Computed values

r²SCAN gives BaOsPtO6 (space group P-31c) a magnetization M of 0.22 Bohr magnetons per atom. PBEsol+SOC gives CoPtNi$_{2}$Al$_{4}$ (space group P4mm) a magnetization M of 0.05 Bohr magnetons per atom. rev-vdW-DF2 predicts that LiFeI$_{4}$ (space group P2/m) has a magnetization M of 0.69 Bohr magnetons per atom. revTPSS predicts that MgCoIrSn (space group F-43m) ((110) in-plane biaxial strain of +3%) has a magnetization M of 0.15 Bohr magnetons per atom. HSE gives SnTa2TiO8 (space group P2/m) (at 7.5 GPa) a magnetization M of 0.17 Bohr magnetons per atom. GGA-PBEsol predicts that Co$_{4}$Ni$_{3}$Cu (space group P2/m) (+2% strain along the [010] axis, no transverse cell relaxation) has a magnetization M of 1.05 Bohr magnetons per atom. PBEsol+SOC predicts that MgAg$_{2}$Mn$_{2}$O$_{6}$ (space group R-3) has a magnetization M of 0.55 Bohr magnetons per atom. r²SCAN predicts that Y$_{2}$CoNi$_{4}$Sn$_{3}$ (space group P-4m2) (remark: doubtful) has a magnetization M of 0.24 Bohr magnetons per atom.